When intermetallic SrMg6Al2 (space group P4/mmm) is calculated with DFT (PBEsol), the polycrystalline shear modulus in the Voigt-Reuss-Hill approximation is 21.43 GPa, the VRH-averaged elastic modulus E is 54.49 GPa, the elastic stiffness constant C11 is 65.41 GPa, the elastic stiffness constant C12 is 19.73 GPa, the elastic stiffness constant C13 is 34.40 GPa and the elastic stiffness constant C33 is 49.69 GPa.
We ran PET-OMat-S (machine-learned potential) on the tantalum titanium vanadium oxide Ta2TiVO8 (space group Cmmm) and found that its polycrystalline shear modulus in the Voigt-Reuss-Hill approximation is 87.61 GPa, its VRH-averaged elastic modulus E is 230.3 GPa, its Poisson's ratio (Hill) is 0.315, its longitudinal sound velocity v_l (polycrystalline) is 6.796 km/s, its transverse wave speed c_T in a polycrystalline solid is 3.535 km/s and its Debye temperature from elastic constants is 520.0 K.